Task: estimate the DFT-r2SCAN result for brittle cleavage along a (111) sheet of Zn solutes occupying Rh lattice sites in rhodium in Fm-3m (4.0 Zn per nm² or 1 per 4 primitive cells of the plane, neutral cell, cut between atomic planes 2.19 Å apart) (remark: not checked against measurements; r2SCAN probably overstates the clean faces' magnetism).
Answer: change in the work of rigid separation from the pure host value, per zinc atom -0.34 eV, ideal cleavage strength (rigid separation) 32.7 GPa and relative change in peak traction with respect to the pure crystal -5.4 %

Q: What does PBEsol on rescaled r²SCAN geometries give for brittle cleavage along a (0001) sheet of Zn solutes occupying Ru lattice sites in ruthenium in P6_3/mmc (3.95 Zn per nm² or 1 per 4 primitive cells of the plane, neutral cell, cut between atomic planes 2.13 Å apart) (remark: not checked against measurements; may be of another magnetic state)?
A: The change in the work of rigid separation from the pure host value, per zinc atom is -1.36 eV, the critical stress σ_c for rigid cleavage, estimated at the r²SCAN peak-stress opening is 36.7 GPa and the relative change in peak traction compared with the pure crystal, estimated at the r2SCAN peak opening is -12.9 %.